| crystal | symmetry | system | functional | result |
|---|---|---|---|---|
| AlB₄N₅ | I4̄m2, No. 119 | biaxial ε∥ = -0.75%, (001) plane | r2SCAN meta-GGA | lowest optical phonon at the zone centre (negative if imaginary) 254.7 cm⁻¹; mean electronic relative permittivity 4.529; long-wavelength refractive index (mean over directions) 2.128; birefringence (extraordinary less ordinary index) 0.015 |
| RbBaSrO6I | R3 | - | DFT (PBEsol) | formation energy -1.8 eV per atom |
| MgAu2Al | P63/mmc | - | HSE06 hybrid DFT | calculated band gap 0.0 eV |
| Ru₃ZrB | Pm3̄m, No. 221 | in the TaRu₃B lattice | HSE06 hybrid DFT | density of states within about 0.2 eV of the Fermi level 0.276 states/eV per atom |